Simulation summary

With r²SCAN+rVV10, we obtain for the etch step (*O)3Si(OH) + HF(g) → (*O)3SiF + H2O(g) (HF replacing OH, with a neighbouring group of the surface as the proton's relay) on amorphous SiO2 with an OH coverage of 4.1 nm⁻² (at a site where one Si atom starts bonded to O at 1.60, O at 1.63, O at 1.64, O at 1.64 Å, 1.45 nm² cell) (remark: not checked against measurements; one patch of a glass that a learned potential made; one site of one small amorphous model; the surface is metastable, as it has a lower form) an adsorption energy E_ads prior to reaction, with negative values for exothermic adsorption of -0.65 eV, a reaction energy ΔE = E(separated products) − E(separated reactants) of -0.33 eV, a final-state energy before desorption, relative to the separated reactants of -0.64 eV and an E_des(product) of 0.31 eV. Calculations on the reaction H2O(g) → OH* + H* (dissociative adsorption; OH goes to the In atom and H to the P atom) at the two atoms of one dimer (bare In and bare P) on clean InP(001)-2×4 with mixed dimers (2.77 nm² cell) with ωB97M-V//r²SCAN+rVV10 (remark: not checked against measurements) yield an E_ads of the unreacted molecule (negative = bound) of -0.59 eV and a product energy referenced to the separated reactants of -0.45 eV. Calculations on the etch step (*N)2Si(OH)2 + HCOOH(g) → (*N)Si(OCHO)(OH)2 + *NH (HCOOH breaking the Si-N back bond; once the site has reacted with 1 H2O; the site also has a dative bond to *NH2) on β-Si3N4(0001) with 6.0 × 10^14 cm⁻² NH2 and 6.0 × 10^14 cm⁻² NH (1.50 nm² cell) with RPBE//r²SCAN+rVV10 (remark: not checked against measurements) yield an adsorption energy E_ads prior to reaction, with negative values for exothermic adsorption of -0.27 eV and an energy of reaction, separated reactants to product of -0.43 eV. With r²SCAN+rVV10, we obtain for the reaction SnH4(g) → SnH3* + H* (dissociative adsorption; SnH3 goes to the Ge atom and H to the Si atom) at neighbouring atoms of two dimers in one row (bare Si and bare Ge) on clean Si(001)-(2×1) (2.36 nm² cell) (remark: not checked against measurements) an E_ads of the unreacted molecule (negative = bound) of -0.67 eV and a product energy referenced to the separated reactants of -2.11 eV. With RPBE//r²SCAN+rVV10, we obtain for the ligand transfer F* + HCOOH → HCOO* + HF, which hands HCOO to a top Hf atom (originally bonded to 5 F and 3 O) on m-HfO2(-111) fluorinated to 18.3 F per nm² (1.31 nm² cell) (remark: not checked against measurements; the starting site has a lower form; the surface is metastable, as it has a lower form) an adsorption energy E_ads prior to reaction, with negative values for exothermic adsorption of -0.20 eV, a final-state energy before desorption, relative to the separated reactants of 1.38 eV and an energy of the separated products relative to the separated reactants, in the most stable surface configuration found of -0.06 eV. With HSE06-D3(BJ)//r²SCAN+rVV10, we obtain for the etch step Cl2(g) → Cl (on a further Si) + Cl (on a further Si), with the surface's Si-Si parted (the first reaction of Cl2 near the Si-Si back bond of (*Si)SiF3; once the site has reacted with 2 F2) on fluorine-passivated Si(100)-2×1 surface with one fluorine atom on each dimer atom (1.18 nm² cell) (remark: not checked against measurements) an adsorption energy ΔE_ads of the unreacted species (more negative = more strongly bound) of -0.23 eV and a relative energy of the product (separated reactants = 0) of -3.61 eV. With r²SCAN+rVV10, we obtain for the reaction GeH4(g) → GeH3* + H* (dissociative adsorption) at the two atoms of one dimer (bare Ge and bare Ge) on clean germanium (001) 2×1 surface under an equibiaxial in-plane strain of +1.5% (2.64 nm² cell) (remark: not checked against measurements) an E_ads of the unreacted molecule (negative = bound) of -0.40 eV and a product energy referenced to the separated reactants of -1.69 eV. Calculations on the reaction In(CH3)3(g) → In(CH3)2* + CH3* (dissociative adsorption) at the two atoms of one dimer (bare As and bare As) on clean GaAs(001)-β2(2×4) (the dimer is a top one, 2.55 nm² cell) with r²SCAN+rVV10 (remark: not checked against measurements) yield an E_ads of the unreacted molecule (negative = bound) of -0.71 eV and a product energy referenced to the separated reactants of -1.55 eV. Calculations on the reaction PH3(g) → PH2* + H* (dissociative adsorption; PH2 goes to the Si atom and H to the C atom) at the two atoms of one dimer (bare Si and bare C) on clean Si(001)-(2×1) (2.36 nm² cell) with r²SCAN+rVV10 (remark: not checked against measurements; the adsorbed state is at another site) yield an E_ads of the unreacted molecule (negative = bound) of -1.29 eV. With ωB97M-V//r²SCAN+rVV10, we obtain for the reaction O-H* + Hf(NEtMe)4 → O-Hf(NEtMe)3* + HNEtMe (first ligand exchange) on hydroxylated α-Al2O3(0001), with 5.1 terminal OH and 5.1 bridging OH per nm² (1.37 nm² cell) (remark: not checked against measurements) an E_ads of the unreacted molecule (negative = bound) of -0.95 eV, a net reaction energy including product desorption, from separated reactants to separated products of -1.45 eV, an energy of the separated products relative to the separated reactants, at the best site found of -1.53 eV, a product-complex energy relative to the separated reactants (products adsorbed, not yet desorbed) of -2.03 eV and an energy required to desorb the gaseous product of 0.58 eV. Calculations on the ligand transfer F* + Al(CH3)3 → CH3* + AlF(CH3)2, which hands CH3 to the added Hf atom (originally bonded to 6 F) on HfF4(100) with an extra HfF4 formula unit (1.52 nm² cell) with RPBE//r²SCAN+rVV10 (remark: not checked against measurements) yield an adsorption energy E_ads prior to reaction, with negative values for exothermic adsorption of -0.42 eV, a reaction energy ΔE = E(separated products) − E(separated reactants) of 0.30 eV, a final-state energy before desorption, relative to the separated reactants of -0.97 eV and an E_des(product) of 1.27 eV. With HSE06-D3(BJ)//r²SCAN+rVV10, we obtain for the reaction SiH2Cl2(g) → SiHCl2* + H* (dissociative adsorption) at the two atoms of one dimer (bare Ge and bare Ge) on clean Si0.75Ge0.25(001)-2×1, strained to the lattice of Si (−1.0%) (2.36 nm² cell) (remark: not checked against measurements; one random arrangement of the alloy) an E_ads of the unreacted molecule (negative = bound) of -0.62 eV and a product energy referenced to the separated reactants of -1.96 eV. With RPBE//r²SCAN+rVV10, we obtain for the reaction OH* + EtSH → SEt* + H2O (surface group's replacement) on β-phase Ga2O3(010) surface after hydroxylation, with areal densities of 5.8 nm⁻² for terminal OH and 5.8 nm⁻² for bridging OH (1.37 nm² cell) (remark: not checked against measurements) an E_ads of the unreacted molecule (negative = bound) of 0.35 eV, a net reaction energy including product desorption, from separated reactants to separated products of 0.06 eV, an energy of the separated products relative to the separated reactants, at the best site found of 0.14 eV, a product-complex energy relative to the separated reactants (products adsorbed, not yet desorbed) of 0.27 eV and an energy required to desorb the gaseous product of -0.21 eV. With rev-vdW-DF2//r²SCAN+rVV10, we obtain for the reaction Mo(CO)6 → Mo(CO)5* + CO* (dissociative adsorption) on clean Co(0001) (0.84 nm² cell) (remark: not checked against measurements) an E_ads of the unreacted molecule (negative = bound) of -2.52 eV and a product energy referenced to the separated reactants of -2.65 eV.